Simulation summary

r2SCAN+rVV10 gives rhombohedral Ba2SbF (R-3m) a volume per atom of 32.0 Å^3/atom.
r2SCAN+rVV10 predicts that tetragonal BaLa5Al2O2 (P4/mmm) has a heat of formation of -1.41 eV/atom.
r²SCAN gives tetragonal TiRu2OsAl2(113) surface (P4/mmm) a r2SCAN molecular adsorption energy of N2 of -1.04 eV.
r²SCAN gives CdAl6B10 (P-6m2) a magnetic moment per atom of 0.00 μB per atom.
r²SCAN predicts that orthorhombic Pd3Au2Hg2Cd4 (Cmmm) has a volume per atom of 18.5 Å^3/atom.
r2SCAN+rVV10 predicts that cubic antiperovskite Sr3SiO (Pm-3m) has a heat of formation of -1.52 eV/atom.
derived from the study of a defect (r2SCAN, against HSE06's band edges), and from the study of self-trapping (r2SCAN, with the carrier's self-interaction removed) gives a H interstitial defect (H_i) in orthorhombic ordered Hf0.5Ti0.5O2 (Pca21) an energy cost of replacing a hole with a proton of -1.53 eV.
r²SCAN predicts that hexagonal Th2ScC2As (P63/mmc) has a K0 of 120 GPa.
r2SCAN+D4 predicts that monoclinic HfTe4 (P21/m) has a heat of formation of -0.58 eV/atom.
r²SCAN predicts that orthorhombic MgTiN2 (Pnma) has a heat of formation of -1.53 eV/atom.
r2SCAN, of the electrons alone, at long wavelengths gives rhombohedral Y2BiScO6 (R-3) a refractive index anisotropy (Δn) of 0.087 and an optical refractive index of 2.164.
r2SCAN+rVV10 gives cubic ZnSnF6 (Fm-3m) a K0 of 94 GPa.
r²SCAN predicts that rhombohedral NiHf(BO3)2 (R-3) has a heat of formation of -2.66 eV/atom.
PBE0 predicts that monoclinic Y2BiO3Cl3 (P21/m) has a calculated bandgap energy of 6.12 eV.
r²SCAN predicts that a neutral Gd-site vacancy (V_Gd) in monoclinic Gd(OH)Se (P21/m) (Gd-rich) has a defect formation energy of 8.43 eV.
r²SCAN predicts that monoclinic La2AlIrO6 (P21/c) has a K0 of 196 GPa.
r²SCAN predicts that orthorhombic Li6Ba8Mg2NF23 (Immm) has a magnetic moment per atom of 0.00 μB per atom.
HSEsol predicts that triclinic K24Bi7AuCl48 (P-1) has a volume per atom of 31.0 Å^3/atom.
Experiment gives MnAl (phase not stated) a formation enthalpy of -43.4 kJ/mol. r²SCAN gives MnAl (P4/nmm) a heat of formation of -0.15 eV/atom.
r²SCAN gives trigonal Zr3Be2Si2Sb2 (P-3m1) a K0 of 112 GPa.
r2SCAN+rVV10 gives trigonal ReN2H (P3m1) a ρ_calc of 10.09 g/cm^3, a decomposition energy (negative if stable) of -91 meV/atom and a cohesive energy (E_coh) of 5.20 eV/atom.
r2SCAN+rVV10 gives cubic Y3SbSe3 (I4132) a K0 of 52 GPa.
r²SCAN predicts that the (10-17) surface of NaRhS2 (R-3m) has a γ_surf of 0.69 J/m².
r²SCAN predicts that orthorhombic NaAu2In3 (Cmcm) has a K0 of 60 GPa.
r²SCAN predicts that the (001) surface of Li2HoYTe4 (P2/m) has a γ_surf of 0.38 J/m².
r²SCAN predicts that cubic Ta7CuC8 (Fm-3m) has a volume per atom of 11.1 Å^3/atom.
r²SCAN predicts that Mn2Fe8Hg3 (P-4m2) has a ρ_calc of 9.95 g/cm^3, a decomposition energy (negative if stable) of 64 meV/atom, a cohesive energy (E_coh) of 3.41 eV/atom and a Fermi-level density of states of 0.65 per eV per atom.
r2SCAN+U+rVV10 gives monoclinic Fe(NO3)2(10-1) surface (P21/c) a γ_surf of 0.39 J/m².
DD-r2SCANH with spin-orbit coupling predicts that orthorhombic CsCuZrSe3 (Cmcm) has an offset of the lowest direct gap above the band gap computed with DD-r²SCANH of 0.00 eV.
r²SCAN gives tetragonal CdZn2GeAs2S2 (I-4m2) a volume per atom of 22.4 Å^3/atom.
B3LYP gives rhombohedral Ca16PdSn15O48 (R3) a volume per atom of 13.6 Å^3/atom.
r2SCAN+D4 predicts that rhombohedral Sb2Te3 (orbitals: Sb Te) has an E_exf of 16.5 meV/Å², a Sb s-orbital character of the VBM in the freestanding monolayer of 17 %, a relative Sb-p weight at the valence band edge of the isolated layer of 1 %, a Te s-orbital character of the VBM in the freestanding monolayer of 0.00 %, a relative Te-p weight at the valence band edge of the isolated layer of 80 % and a relative Sb-s weight at the conduction band edge of the isolated layer of 2 %.